Calculated properties

chlorine-passivated silicon (001) surface with 2×1 periodicity, reaction GeH4(g) + Cl* → GeH3* + HCl(g) (exchange with a surface group; the two bonds swap partners) at a surface Si atom, 2.36 nm² surface cell by HSE06-D3(BJ)//r²SCAN+rVV10 (remark: not checked against measurements) -> activation energy from the adsorbed state 1.80 eV, apparent activation energy (TS relative to the separated reactants) 1.62 eV, ΔE‡_rev (adsorbed products) 1.16 eV
non-crystalline SiO$_2$ with 4.1 surface OH per nm², reaction O-SiH2I* + H2O → O-SiH2(OH)* + HI (co-reactant's ligand exchange; following O-H* + SiH2I2 → O-SiH2I* + HI; the grafted Si is bonded to one O of the surface), 1.45 nm² surface cell by ωB97M-V//r²SCAN+rVV10 (remark: r2SCAN+rVV10 missed its lab check on barriers; one patch of a glass that a learned potential made) -> activation energy from the adsorbed state 0.71 eV, apparent activation energy (TS relative to the separated reactants) 0.22 eV, ΔE‡_rev (adsorbed products) 0.88 eV